Calculated properties

formula, space group, method, result
HfNb6Mo2, C2/m, DFT (r2SCAN), N(EF) with SOC 1.07 per eV per atom
monoclinic NaCa₂LaSe₄, P2/m, r2SCAN+rVV10, E_form -2.15 eV/atom
orthorhombic Y₅Sb₂Te₂, Cmce, r2SCAN+rVV10, Y 4d projected DOS at the Fermi level (states/eV per Y atom) 1.04; Sb 5s projected DOS at the Fermi level (states/eV per Sb atom) 0.011; Sb 5p projected DOS at the Fermi level (states/eV per Sb atom) 0.10; Te 5s projected DOS at the Fermi level (states/eV per Te atom) 0.006; Te 5p projected DOS at the Fermi level (states/eV per Te atom) 0.060
triclinic CsPb₂VI₈, P1̄, r2SCAN+U+rVV10, average atomic basin volume of cesium from Bader analysis 40.9 Å³; average atomic basin volume of lead from Bader analysis 27.8 Å³; average atomic basin volume of vanadium from Bader analysis 11.6 Å³; average atomic basin volume of iodine from Bader analysis 48.3 Å³